Computed values

When the (010) surface of TaW<sub>2</sub>Mo<sub>4</sub> intermetallic (Cm) (4.7 Å film) is calculated with HSE12s (remark: doubtful: it includes the strain energy of another functional's geometry), the surface energy is 3.99 J/m².
We ran DFT-r2SCAN on Pd substituting for Pt in TiNb2Pt (P42/mmc) (1 in 8) and found that its lattice constant a is 5.131 Å, its lattice constant c is 5.122 Å, its mean distance from the doped site to its 12 nearest neighbours is 2.875 Å and its change in volume per atom is 0.059 %.
We ran HSE03 on a neutral S vacancy (2-fold site) in PtGeS2Se (C2/m) (30-atom cell) and found that its theoretical gap between filled and empty levels is 0.721 eV.
When Sn replacing Tl in Na2TlFeO4 (P2/m, monoclinic) (substituted fraction x = 1/4) is calculated with PBEsol+DMFT, the largest lasting moment of a d shell in the paramagnet is 4.776 μB and the largest instantaneous moment of a d shell is 4.796 μB.
When the (100) surface of palladium fluoride PdF<sub>4</sub> (Fdd2) (11.5 Å film) is calculated with HISS, the theoretical smallest direct gap is 2.496 eV.
When Pt<sub>2</sub>CoAl<sub>3</sub> intermetallic (P4/mmm) is calculated with DFT-r2SCAN, the volume is 13.3 Å³ per atom.
We ran MS0 on the (11-20) surface of CsCrTe2 (R-3m) (8.3 Å film) and found that its net moment is 0.75 μB per atom.
When the (10-10) surface of Ba<sub>2</sub>Pt<sub>3</sub>Zn<sub>6</sub> intermetallic (P-62m) (13.5 Å film) is calculated with DFT-HSE06, the work function is 2.76 eV.
We ran DFT-r2SCAN on the (010) surface of Ca<sub>2</sub>PtAu intermetallic (Amm2) (5.8 Å film) and found that its mean distance to the nearest neighbour is 2.824 Å, its distance between the film's outermost nuclei is 4.024 Å and its shortest distance between two atoms is 2.738 Å.
We ran DFT-r2SCAN on the hafnium germanide HfGe (Fm-3m) and found that its bulk modulus is 124 GPa.
When the (10-10) surface of MgIn2 (P-62m) (9.7 Å film) is calculated with DFT-r2SCAN (remark: doubtful), the density of states within about 0.2 eV of the Fermi level is 0.515 states/eV per atom.
When TaCo<sub>4</sub>Cu intermetallic (F-43m) is calculated with v2-sregTM, the density of states within about 0.4 eV of the Fermi level is 1.046 states/eV per atom, the spin polarisation near the Fermi level is -40.82 % and the largest spin moment on one atom is 1.082 μB.
We ran PET-OMAD-S (machine-learned potential) on a neutral Mo-site vacancy (next to 2 Mo and 6 Nb) in Nb<sub>5</sub>W<sub>2</sub>Mo<sub>5</sub> intermetallic (C2/m) (36-atom cell, from the pure elements) and found that its defect formation energy is 3.24 eV.
When a thin (100)-oriented layer of Zr<sub>2</sub>PdNi<sub>2</sub> intermetallic (about 10 Å thick (on the ordered crystal's own axes), with Au for the outermost Ni) is calculated with DFT-PBEsol, the work function is 3.87 eV.
We ran PET-MAD-S 1.6 (machine-learned potential) on a neutral Na vacancy in NaLiBe2P2 (P-3m1) (54-atom cell, from the pure elements) and found that its defect formation energy is 1.71 eV.
When neutral Bi on the S site in potassium bismuth sulfide KBiS<sub>2</sub> (P-3m1) (36-atom cell) is calculated with WC, the largest spin moment on one atom is 0.465 μB.
We ran LAK on a neutral C interstitial in TaWMo2N4 (C2) (24-atom cell) and found that its density of states within about 0.4 eV of the Fermi level is 0.384 states/eV per atom.
When Rb substituting for Ba in BaMgAg2In2 (C2/m) (1 in 4) is calculated with r2SCAN+SOC, the density of states within about 0.4 eV of the Fermi level is 0.432 states/eV per atom.
When the scandium zirconium sulfide ScZrS<sub>3</sub> (P-6c2) is calculated with AM05, the density of states within about 0.4 eV of the Fermi level is 0.291 states/eV per atom.
We ran HISS+SOC on the (100) surface of HfAuAg intermetallic (P4/nmm) (10.3 Å film) (remark: doubtful: it includes the strain energy of another functional's geometry) and found that its surface energy is 1.69 J/m².
When Ru<sub>2</sub>IrCuAl<sub>2</sub> intermetallic (P4/mmm) is calculated with DFT (LDA), the theoretical band gap is 0.00 eV.
When MoPd<sub>12</sub> intermetallic (Im-3) is calculated with PET-OMat-S (machine-learned potential), the shear modulus (Hill average) is 46.13 GPa, the Young's modulus (Hill average) is 125.8 GPa, the elastic constant C11 is 231.1 GPa, the elastic constant C12 is 115.8 GPa, the elastic constant C44 is 39.74 GPa and the Poisson's ratio (Hill average) is 0.364.
When Zn substituting for Ti in NiAs-type TiSe (P6<sub>3</sub>/mmc) (1 in 18) is calculated with DFT-PBEsol, the density of states within about 0.4 eV of the Fermi level is 0.661 states/eV per atom.
When a nanosheet of hafnium zirconium selenide Hf<sub>3</sub>Zr<sub>2</sub>Se<sub>10</sub> (C2/m) (2 layers) is calculated with r2SCAN+D3(BJ), the ionization potential is 5.90 eV.
When a thin (0001)-oriented layer of VCo<sub>3</sub> intermetallic (about 14 Å thick, with Ru for the outermost Co) is calculated with DFT-HSE06, the density of states within about 0.2 eV of the Fermi level is 0.732 states/eV per atom.
We ran DFT-HSE06 on the (110) surface of HfRhCuZn intermetallic (F-43m) (10.9 Å film) (remark: doubtful: it includes the strain energy of another functional's geometry) and found that its surface energy is 1.65 J/m².
We ran DFT-PBEsol on rocksaline MgWN<sub>2</sub> and found that its volume is 9.6 Å³ per atom.
We ran DFT-HSE06 on Co<sub>4</sub>ZnGa<sub>3</sub> intermetallic (R-3m) and found that its density of states within about 0.2 eV of the Fermi level is 0.188 states/eV per atom.
When the (11-20) surface of BaSrSbI (R3m) (7.3 Å film) is calculated with MS1, the ionization potential is 3.28 eV.
We ran DFT-PBEsol on the (110) surface of Zr2InAl (Pmmm) (5.0 Å film) and found that its surface energy is 1.59 J/m².
We ran optB88-vdW on a thin (110)-oriented layer of CaMgAuIn intermetallic (about 12 Å thick (on the ordered crystal's own axes), with Zn for the outermost In) and found that its work function is 4.00 eV.
We ran DFT-r2SCAN on Ge2PtRuZr2 (Pmc21) and found that its volume is 16.9 Å³ per atom.